Computed values

1. HfZrSn2S8 (I-4m2), (100) surface, 12.5 Å film: r²SCAN+D3(BJ)-ATM ionization energy 6.25 eV
2. Y5PtZn4(110) (P4/mmm, #123), 7.5 Å thick film: HSE06 (remark: doubtful: it includes the strain energy of another functional's geometry) surface energy γ 1.16 J/m2
3. WRuNiSi3(11-20) (R3m, #160), 7.8 Å thick film: MACE-MPA-0 (machine-learned potential) surface energy γ 1.59 J/m2
4. SrCa2ZnO4 (Cmcm, #63), aluminum-on-zinc substitution (AlZn), 1 out of 4: optPBE-vdW calculated largest energy gap near the Fermi level 3.032 eV, calculated energy separation between the highest filled and lowest empty states 0.000 eV